Formula, Symmetry, System, Functional, Remark, Result
quartz (silica), "P3_221, trigonal", "complex of As incorporated on the Si sublattice and C incorporated on the O sublattice, charge -1", DFT (r2SCAN), such values missed their lab check, "initial-state O 1s core-level binding energy shift relative to the pristine crystal for an atom 2.0 Å from the defect center -0.95 eV; initial-state O 1s core-level binding-energy shift relative to the perfect crystal (single atom 2.2 Å from the defect center, lower value of the 2 inequivalent sites at that distance) -1.86 eV; initial-state O 1s core-level shift (CLS, binding-energy scale) from pristine bulk for one atom in the shell 2.2 Å from the defect center, higher in value of the shell's 2 site classes -1.70 eV; initial-state O 1s core-level binding energy shift relative to the pristine crystal for an atom 3.1 Å from the defect center -0.91 eV; initial-state O 1s core-level binding energy shift relative to the pristine crystal for an atom 3.4 Å from the defect center -1.22 eV; initial-state O 1s core-level binding energy shift relative to the pristine crystal for an atom 3.5 Å from the defect center -1.32 eV"
ordered Hf0.5Zr0.5O2, "Pc, monoclinic", "La incorporated on the Zr sublattice, polar orthorhombic phase, Hf and Zr in alternate (001) planes, charge -1", DFT (r2SCAN), such values missed their lab check, "initial-state O 1s core-level binding energy shift relative to the pristine crystal for an atom 2.2 Å from the defect center -0.49 eV; initial-state O 1s core-level binding energy shift relative to the pristine crystal for an atom 2.3 Å from the defect center -0.37 eV; O 1s binding-energy shift from the defect-free crystal in the initial-state approximation (average of 2 atoms 2.4 Å from the defect center, 3rd highest shift of 3 distinct groups at that distance) -0.42 eV; initial-state ΔE_B(O 1s) w.r.t. perfect crystal (one atom at r = 2.4 Å from defect center, 2nd highest value of 3 site types at this r) -0.37 eV; O 1s binding energy shift from the defect-free crystal in the initial-state approximation, for one atom 2.4 Å from the defect centre (highest value of 3 site types at this distance) -0.28 eV; initial-state O 1s core-level binding energy shift relative to the pristine crystal for an atom 2.5 Å from the defect center -0.34 eV"
zircon-type ZrSiO4, -, "Zr vacancy, charge -2", DFT (r2SCAN), such values missed their lab check, "initial-state O 1s core-level binding energy shift relative to the pristine crystal for an atom 1.9 Å from the defect center 1.60 eV; oxygen 1s initial-state chemical shift in binding energy, referenced to the perfect lattice and averaged over the 2 atoms in the lower-valued of 2 distinct sets lying 2.2 Å from the centre of the defect -1.86 eV; initial-state O 1s core-level shift (CLS, binding-energy scale) from pristine bulk for one atom in the shell 2.2 Å from the defect center, higher in value of the shell's 2 site classes -1.57 eV; initial-state O 1s core-level binding energy shift relative to the pristine crystal for an atom 2.3 Å from the defect center 2.05 eV; initial-state O 1s core-level binding energy shift relative to the pristine crystal for an atom 2.4 Å from the defect center -1.21 eV; initial-state O 1s core-level binding energy shift relative to the pristine crystal for an atom 2.5 Å from the defect center -1.63 eV"
monoclinic hafnium oxide, "P2_1/c, monoclinic", "Bi incorporated on the Hf sublattice, charge -1", DFT (r2SCAN), such values missed their lab check, initial-state O 1s core-level binding energy shift relative to the pristine crystal for an atom 3.6 Å from the defect center -0.22 eV; initial-state O 1s core-level binding energy shift relative to the pristine crystal for an atom 4.3 Å from the defect center -0.34 eV; initial-state O 1s core-level binding energy shift relative to the pristine crystal for an atom 4.5 Å from the defect center -0.32 eV
hexagonal germanium dioxide, -, "F incorporated on the O sublattice, charge -1", DFT (r2SCAN), such values missed their lab check, "initial-state O 1s core-level shift (CLS, binding-energy scale) from pristine bulk for one atom in the shell 3.4 Å from the defect center, higher in value of the shell's 2 site classes -0.62 eV; initial-state O 1s core-level binding energy shift relative to the pristine crystal for an atom 3.5 Å from the defect center -1.03 eV; initial-state Ge 2p core-level binding energy shift relative to the pristine crystal for an atom 3.5 Å from the defect center -0.49 eV"
tetragonal strontium titanate, -, "Al incorporated on the Ti sublattice, charge -1", DFT (r2SCAN), such values missed their lab check, "oxygen 1s initial-state chemical shift in binding energy, referenced to the perfect lattice and averaged over the 3 atoms in the lower-valued of 2 distinct sets lying 1.9 Å from the centre of the defect -0.24 eV; O 1s BE(defective) − BE(pristine), initial state only, 3-atom mean for the higher-valued of 2 kinds of site at 1.9 Å from the defect centre -0.19 eV; initial-state O 1s core-level binding energy shift relative to the pristine crystal for an atom 4.4 Å from the defect center -0.10 eV"
β-gallium oxide, -, "oxygen divacancy, charge 0, on the O site with 3 Ga at 1.84 to 1.94 Å", DFT (r2SCAN), such values missed their lab check, "initial-state O 1s core-level binding-energy shift relative to the perfect crystal, averaged over 4 atoms 2.4 Å from the defect center 0.04 eV; initial-state O 1s core-level binding-energy shift relative to the perfect crystal, averaged over 4 atoms 3.8 Å from the defect center 0.17 eV; initial-state O 1s core-level binding-energy shift relative to the perfect crystal, averaged over 4 atoms 4.0 Å from the defect center -0.24 eV; initial-state O 1s core-level binding-energy shift relative to the perfect crystal, averaged over 2 atoms 4.2 Å from the defect center 0.12 eV"
alpha-alumina, -, "complex of N incorporated on the O sublattice and an O vacancy, charge -1", DFT (r2SCAN), such values missed their lab check, "initial-state O 1s core-level binding energy shift relative to the pristine crystal for an atom 2.2 Å from the defect center -0.55 eV; initial-state O 1s core-level binding-energy shift relative to the perfect crystal (single atom 2.4 Å from the defect center, lower value of the 2 inequivalent sites at that distance) -0.58 eV; initial-state O 1s core-level shift (CLS, binding-energy scale) from pristine bulk for one atom in the shell 2.4 Å from the defect center, higher in value of the shell's 2 site classes -0.42 eV; initial-state O 1s core-level binding-energy shift relative to the perfect crystal, averaged over 2 atoms 3.0 Å from the defect center -0.32 eV; initial-state O 1s core-level binding-energy shift relative to the perfect crystal (single atom 3.1 Å from the defect center, lower value of the 2 inequivalent sites at that distance) -0.54 eV; initial-state O 1s core-level shift (CLS, binding-energy scale) from pristine bulk for one atom in the shell 3.1 Å from the defect center, higher in value of the shell's 2 site classes -0.41 eV"
bixbyite indium oxide, -, "complex of N incorporated on the O sublattice and an O vacancy, charge +1", DFT (r2SCAN), such values missed their lab check, "initial-state O 1s core-level binding-energy shift relative to the perfect crystal (single atom 2.8 Å from the defect center, lower value of the 2 inequivalent sites at that distance) 0.13 eV; initial-state O 1s core-level shift (CLS, binding-energy scale) from pristine bulk for one atom in the shell 2.8 Å from the defect center, higher in value of the shell's 2 site classes 0.71 eV; initial-state O 1s core-level binding energy shift relative to the pristine crystal for an atom 3.0 Å from the defect center 0.03 eV; initial-state O 1s core-level binding-energy shift relative to the perfect crystal (single atom 3.1 Å from the defect center, lower value of the 2 inequivalent sites at that distance) 0.15 eV; initial-state O 1s core-level shift (CLS, binding-energy scale) from pristine bulk for one atom in the shell 3.1 Å from the defect center, higher in value of the shell's 2 site classes 0.74 eV; initial-state O 1s core-level binding energy shift relative to the pristine crystal for an atom 3.2 Å from the defect center 0.64 eV"
rutile tin dioxide, "P4_2/mnm, tetragonal", "S incorporated on the O sublattice, charge 0", DFT (r2SCAN), such values missed their lab check, "O 1s binding-energy shift from the defect-free crystal in the initial-state approximation (average of 2 atoms 2.8 Å from the defect center, 3rd highest shift of 3 distinct groups at that distance) -0.17 eV; initial-state O 1s core-level binding-energy shift relative to the perfect crystal, averaged over 2 atoms 2.8 Å from the defect center (2nd highest value among 3 site types at that distance) -0.12 eV; O 1s binding energy shift from the defect-free crystal in the initial-state approximation, for one atom 2.8 Å from the defect centre (highest value of 3 site types at this distance) -0.02 eV; oxygen 1s initial-state chemical shift in binding energy, referenced to the perfect lattice and averaged over the 2 atoms in the lower-valued of 2 distinct sets lying 3.1 Å from the centre of the defect 0.02 eV; initial-state O 1s core-level shift (CLS, binding-energy scale) from pristine bulk for one atom in the shell 3.1 Å from the defect center, higher in value of the shell's 2 site classes 0.08 eV; initial-state O 1s core-level binding-energy shift relative to the perfect crystal, averaged over 2 atoms 3.2 Å from the defect center -0.08 eV"
monoclinic ZrO2, P21/c, "interstitial H, charge -1", DFT (r2SCAN), such values missed their lab check, "initial-state chemical shift of the oxygen 1s binding energy, referenced to the perfect host, for the atom with the 3rd highest value among 3 distinct kinds located 2.2 Å from the centre of the defect -0.45 eV; initial-state ΔE_B(O 1s) w.r.t. perfect crystal (one atom at r = 2.2 Å from defect center, 2nd highest value of 3 site types at this r) -0.32 eV; O 1s binding energy shift from the defect-free crystal in the initial-state approximation, for one atom 2.2 Å from the defect centre (highest value of 3 site types at this distance) -0.21 eV; initial-state O 1s core-level binding energy shift relative to the pristine crystal for an atom 2.3 Å from the defect center -0.08 eV; oxygen 1s initial-state chemical shift in binding energy, referenced to the perfect lattice and averaged over the 2 atoms in the lower-valued of 2 distinct sets lying 2.6 Å from the centre of the defect -0.15 eV; initial-state O 1s core-level shift (CLS, binding-energy scale) from pristine bulk for one atom in the shell 2.6 Å from the defect center, higher in value of the shell's 2 site classes -0.07 eV"
InGaZnO4 (IGZO), "P2/m, monoclinic", "Rh incorporated on the Ga sublattice, Ga and Zn ordered in rows, charge +2", DFT (r2SCAN), such values missed their lab check, "initial-state O 1s core-level binding energy shift relative to the pristine crystal for an atom 1.8 Å from the defect center 2.58 eV; initial-state O 1s core-level binding-energy shift relative to the perfect crystal, averaged over 2 atoms 1.9 Å from the defect center 2.17 eV; initial-state O 1s core-level binding energy shift relative to the pristine crystal for an atom 2.0 Å from the defect center 1.25 eV; initial-state O 1s core-level binding energy shift relative to the pristine crystal for an atom 2.1 Å from the defect center 1.64 eV"